{"formula": "fluorinated monoclinic HfO2(-111) surface with 18.3 F atoms per nm²", "case": "one impact of a neutral 25 eV Xe atom, normal incidence at 0 K, aimed 0.1 Å off the highest Hf, the path missing an F 1.8 Å above the top by 0.54 Å and a top-level Hf by 0.10 Å", "xc": "r2SCAN molecular dynamics", "remark": "not checked against measurements; one trajectory, not a mean", "number of slab bonds broken and not re-formed between the remaining atoms after relaxation": 6, "new-bond count of the slab between retained atoms, after relaxing": 5}
{"formula": "GaN(0001) after 7.6 HF per nm² adsorb on a surface having three Ga–NH2 and one Ga–NH3 per four top-layer Ga atoms", "case": "1.05 nm^2 surface supercell", "xc": "rev-vdW-DF2//r2SCAN+rVV10", "remark": "the polar slab has an unscreened field", "change in vacuum level on surface modification, aligned to the potential in the slab interior [eV]": 0.55}
{"formula": "wurtzite ZnO(10-10) hydroxylated to 3.0 terminal and 3.0 bridging OH plus 3.0 adsorbed H2O per nm²", "case": "Si atom (in C4H13N2Si; bonded to H and 2 N, and to O of the surface) of the adsorbed product of the step O-H* + SiH(NMe2)3 → O-SiH(NMe2)2* + HNMe2, adsorption density 0.75 nm⁻²", "xc": "PBEsol ΔSCF on r2SCAN+rVV10 geometries", "remark": "its lab check passed, but had no case like this; the product may have lower forms", "Si 2p3/2 BE (vs. E_vac of the adsorbate-free surface, one-point calibration to experiment) [eV]": 105.56}
{"formula": "amorphous 3:1:2 indium-gallium-zinc oxide", "case": "O atom (bonded to 3 In and 1 Zn; 3.00 Å from the defect) at interstitial H (charge +1; as a hydroxyl; nearest metals In at 2.5 Å, Ga at 2.5 Å, In at 2.6 Å, In at 2.7 Å and Zn at 2.8 Å)", "xc": "LAK on r2SCAN geometries", "remark": "such values missed their lab check; a learned potential made the glass", "C_Q (e²qQ/h) of ¹⁷O [MHz]": -2.35}